Calculated properties

According to harmonic transition-state theory on optB88-vdW//rev-vdW-DF2, the reaction Ir(MeCp)(cod)* → Ir(cyclo[C(CH2)CHCHCHCH])(cod)* + H* on Ir(211) precovered with 5.5 H per nm² (1.82 nm² cell, cod: 1,5-cyclooctadiene) (remark: the same calculation in rev-vdW-DF2 missed its lab check on clean surfaces' barriers; the barrier may be far too high, as the path may not begin at the reactant's lowest pose; any barrier to entering the layer is left out; may be too fast, as any rise to the separated fragments isn't counted) has a log10 of the reactive uptake coefficient at 300 °C, excluding site blocking by the layer of 0.0.
At the RPBE level, diffusion of the interstitial F along the (101) twin boundary in C54 TiSi<sub>2</sub> (cell setting with a < b < c) (remark: not checked against measurements; some host atoms leave their sites in the lowest form) shows a point-defect segregation energy from bulk TiSi<sub>2</sub> (negative if exothermic) of -0.29 eV.
At the HSE06 + transition-state theory with r2SCAN prefactors level, H at an interstitial site in low-density amorphous InGaZnO<sub>4</sub>, ρ = 4.75 g cm⁻³ (168-atom supercell, sample 7) (remark: a learned potential made the glass; the activation energy is too high, to judge by measurements) shows an effective activation energy of defect diffusion, charge state +1, 100 to 400 °C of 1.30 eV and a log10 of the Arrhenius prefactor of the diffusivity in cm²/s for charge +1 between 100 and 400 °C of -1.9.
According to r²SCAN, As on Si's site next to S on Si's site in diamond cubic Si in Fd-3m (in its lowest form at each charge) has a charge-state transition level (+/0) referenced to the VBM of 0.70 eV, a rate of change with pressure of E<sub>T</sub> − E<sub>V</sub> for the (+1/0) level of -9 meV/GPa and a linear pressure coefficient of E<sub>CBM</sub> − ε(+1/0) of -9 meV/GPa.
According to r²SCAN, carbon interstitial near the interface of nitrided SiO<sub>2</sub> on polar 4H-SiC surfaces (0.6 Å into the amorphous SiO2 from interface 2, the C face, (000-1), of 4H-SiC against nitrided SiO2, bonded to 1 N + 1 O + 1 Si at charge +2, bonded to 1 N + 1 O + 2 Si at charge -2, Fermi level at the VBM of 4H-SiC, against graphite) (remark: one site in one model; includes a wider rearrangement of the stack; not checked against measurements) has a formation energy, charge state 0 of 2.58 eV, a formation energy, charge state -1 of 5.05 eV and a formation energy, charge state -2 of 8.16 eV.
According to B3LYP-D4/C-PCM, the intermediate that forms as HCl cleaves the Ti–O bond of an aqueous Ti(OH)<sub>2</sub>F-OTi(OH)<sub>3</sub> cluster representing TiO<sub>2</sub> (3 further explicit waters, etchant at 1 mol/L, its parts already together, a path on which the metal first binds the new group; at this point: with the bond whole and a new group other than water on the metal) has an interatomic distance r(Ti-O) for the bond to the departing group of 2.020 Å, an interatomic distance between Ti and Cl in the new bond of 2.394 Å and an angle θ between the newly formed bond and the bond to the leaving group (LG) of 157 deg.
At the HSE06 level, O-site Se (Se<sub>O</sub>) in monoclinic ZrO<sub>2</sub> in No. 14 (O site in a shell of 3 Zr, mean radius 2.09 Å, charge states +3 and +2 with net moments of 1 μB and 0 μB respectively) (remark: it has rearranged away from the named sites; one charge is never the lowest (negative U); such barriers missed their lab check, and real ones can be far lower) shows a classical activation energy for electron capture at charge +3, from the CC diagram of 2.24 eV and a nonradiative electron capture barrier in the Marcus approximation, charge state +3 before capture of 2.16 eV.
According to r2SCAN+rVV10 on r2SCAN geometries, an interstitial metal atom, Ag, in a-SiN:H with hydrogen concentration of 20 at.% (q = +1 e, averaged over the simulation cells) (remark: not checked against measurements; the glass is a bond-switching model; the guest binds to a flaw of the glass in some cells) has a diffusion barrier for 10 Å of travel starting at the global-minimum site of 1.14 eV.
At the ωB97M-V/SMD//B3LYP-D4 level, TS4 of Si-N bond breaking in Si(NH<sub>2</sub>)F<sub>2</sub>-NHSiH<sub>3</sub> (SiN_x cluster model) by the H<sub>2</sub>F<sub>3</sub>⁻ anion in water (3 further explicit waters, etchant at 1 mol/L, associative path; at this point: 3 H transfers) shows a bond order (Wiberg) of the Si–N linkage to the departing fragment of 0.56, an IAO net charge q(Si) of the central atom of 1.90 e and a net atomic charge of the leaving N from IAO population analysis of -1.08 e.
According to r2SCAN+rVV10, an O atom (in CO2; bonded to C, and to 2 Hf of the surface) of reacted CO2 (turned into CH2NO2 (with NH2 from the slab, on Hf)) on aminated m-HfO<sub>2</sub>(001) with 3.8 bridging NH<sub>2</sub>/nm² and 3.8 bridging OH/nm² (0.95 nm⁻² coverage) (remark: the surface is metastable, as it has a lower form; other products may be lower) has an O–C bond length of 1.30 Å, a closest O–Hf contact distance to the surface of 2.20 Å, a longest O–Hf bond length to the surface of 2.22 Å and a height h above the top non-H atom of the adsorbate-free slab of -0.1 Å.
According to harmonic transition-state theory on optB88-vdW//rev-vdW-DF2, H<sub>2</sub>O<sub>2</sub>* dissociation to OOH* and H* on the Rh(111) surface with 1.9 preadsorbed EtCp ligands per nm² (lateral cell area: 1.57 nm²) (remark: the same calculation in rev-vdW-DF2 missed its lab check on clean surfaces' barriers; may be too fast, as any rise to the separated fragments isn't counted; a reactant or product has no intact minimum) has a log10 k<sub>fwd</sub> (s⁻¹) at 200 °C of 8.9, a log10 k<sub>fwd</sub> (s⁻¹) at 300 °C of 9.6 and a log10 k<sub>fwd</sub> (s⁻¹) at 400 °C of 10.0.
According to r2SCAN+rVV10//rev-vdW-DF2, the surface reaction Mo(CO)6* → Mo(CO)5* + CO* on tetragonal MoSi2(110) (Mo/Si termination) (remark: this method puts whole depositions too far uphill; a pose with a barely broken bond is lower) has a reaction energy E<sub>rxn</sub>, non-interacting separate adsorbates of -2.63 eV.
According to r2SCAN on r2SCAN+rVV10 geometries, a surface Ti atom (bonded to 4 O, and to 2 F of the adsorbate; 1.7 Å below the adsorbate-free surface's top heavy atom) beside reacted NF3 (split into NO (with O from the slab, with no bond to the surface) and 3 × F (on Ti)) on hydroxylated (001) surface of anatase TiO<sub>2</sub> with 4.7 terminal OH groups per nm² (0.78 nm⁻² coverage) (remark: the real surface's full reconstruction is left out; other products may be lower) has a ground-state QTAIM charge of Ti of 2.38 e.
According to r2SCAN-D4//ωB97X-D3(BJ), gaseous MoCl5(thf)⁻ (triplet, anion of: pentachloro(tetrahydrofuran)molybdenum) (remark: the singlet is spin-contaminated, so the true gap is probably about twice this) has an electronic energy difference (singlet minus triplet) of 0.38 eV.
According to HSE06 on r2SCAN geometries, an O atom (bonded to 3 Ga at 1.84 to 2.14 Å) in amorphous InGaO_x (In/Ga = 1/5) (melt-quench model no. 3, without defects) (remark: such values missed their lab check; a learned potential made the glass; the sign means little, as η is near 1) has a ¹⁷O NMR quadrupolar coupling parameter C_Q of -3.64 MHz.
At the r²SCAN level, a Zn atom (bonded to 4 O at 1.93 to 2.20 Å) in amorphous In-Zn oxide (In:Zn = 1:5) (defect-free, quenched sample 5) (remark: such values missed their lab check; a learned potential made the glass; the sign means little, as η is near 1) shows a ⁶⁷Zn C_Q of 27.8 MHz and an EFG tensor asymmetry of 0.94.
According to rev-vdW-DF2, Mo(PhEt)2 adsorbed on Mo(321) precovered with 7.8 O per nm² (1.67 nm² cell, PhEt: ethylbenzene) (remark: a pose with a barely broken bond is lower; an adsorbate's ring lies on the surface, and has nearly left its metal; an adsorbed state may be short-lived) has a net Bader charge of the adsorbate of -0.63 e, a ΔΦ<sub>ads</sub> of -0.83 eV and a maximum harmonic vibrational wavenumber of the adsorbate of 3107 1/cm.
According to HSE06 on r2SCAN geometries, a Ga atom (bonded to 4 O; 2.68 Å from the defect) at interstitial H (charge +1; as a hydroxyl; nearest metals Ga at 2.4 Å, Zn at 2.5 Å, Zn at 2.6 Å, Ga at 2.7 Å and Ga at 3.0 Å) in amorphous GaZnO_x (Ga/Zn = 2/1) (remark: such values missed their lab check; a learned potential made the glass; includes a lasting rearrangement of the glass) has a C_Q (e²qQ/h) of ⁷¹Ga of 19.9 MHz.
At the HSE06 level, the N-H pair (N<sub>O</sub>–H<sub>i</sub>) in alpha-quartz SiO<sub>2</sub> in No. 154 (spin magnetic moments of 1 and 0 μB in charge states -1 and -2, respectively, metastable in charge state -2) (remark: one charge is never the lowest (negative U); the pair isn't bound at some charges; such energies were too low in their lab check) shows an optical ionization energy (vertical) for electron detrapping from charge -2 of 3.86 eV and a classical (Franck-Condon) emission energy for radiative hole capture at charge -2 of 3.96 eV.
At the transition-state theory on r2SCAN+rVV10 level, the reaction Si-O + HF → Si-F + H-O of one molecule with one Si-O bond in amorphous Na2Si2O5 (at one 1.61 Å bond picked as typical, with the attacked Si bonded to 4 O, and the leaving O to 2 Si at an angle of 162° to the bond) (remark: not checked against measurements; a learned potential made the glass; other bonds change too; the search is unsure in glasses with a metal; leaves out any barrier to the bond's final parting; a higher saddle may lie on the way; no tunnelling or back reaction) shows a log10 of the rate in s⁻¹, normalized per bond, at the equilibrium gas loading for 1 bar and 400 °C of -1.0 and a log10 of the rate in s⁻¹, normalized per bond, at the equilibrium gas loading for 1 bar and 900 °C of 1.7.
At the ωB97M-V/SMD//B3LYP-D4 level, the earliest first-order saddle point in the aqueous NH<sub>2</sub>O⁻ cleavage of the Si-Si linkage of SiH<sub>2</sub>(OH)-SiH<sub>3</sub>, a cluster representing silicon (3 further explicit waters, etchant at 1 mol/L, associative path; at this point: Si-O forms) shows a Wiberg bond index of the Si–Si bond to the leaving group of 0.95, an IAO net charge q(Si) of the central atom of 0.87 e, a net atomic charge of the leaving Si from IAO population analysis of 0.33 e and a Wiberg bond index (WBI) for the incipient Si–O bond of 0.19.
At the r²SCAN level, a Zn atom (bonded to 4 O; 3.69 Å from the defect) at an O vacancy (charge +2; the missing O was bonded to 4 Zn; nearest metals Zn at 2.2 Å, Zn at 2.4 Å, Zn at 2.5 Å, Zn at 2.8 Å and Zn at 3.5 Å) in amorphous InZnO_x (In/Zn = 1/3) (remark: not checked against measurements; a learned potential made the glass; without the cell's charged background, about 0.2 eV higher per unit of positive charge; with the core hole its sign may differ) shows an initial-state Zn 1s core-level binding energy shift relative to the Zn average in the defect-free film of 0.30 eV and an initial-state chemical shift of the Zn 1s XPS binding energy from the same atom's defect-free value of 0.28 eV.
According to transition-state theory on RPBE with r2SCAN+rVV10's prefactor, a single W adatom on Au(1 ML, pseudomorphic)/Ru(0001) (remark: not checked against measurements; the adatom is metastable, as it's lower once it enters or rearranges the surface; functionals disagree on its spin; the added element's arrangement is assumed; the prefactor is assumed, and may be tenfold off) has a surface exchange rate per path for the adatom at 25 °C of 4.6e+09 s⁻¹, a surface exchange rate per path for the adatom at 100 °C of 1.6e+10 s⁻¹ and a surface exchange rate per path for the adatom at 250 °C of 6.7e+10 s⁻¹.
According to r2SCAN-D4//ωB97X-D3(BJ), gas-phase ligand exchange between TiF<sub>4</sub> and In(CH<sub>3</sub>)<sub>3</sub> to form Ti(CH<sub>3</sub>)F<sub>3</sub> and In(CH<sub>3</sub>)<sub>2</sub>F (remark: not checked against measurements) has a reaction enthalpy ΔH<sub>r</sub> (298 K) of 69.6 kJ mol⁻¹.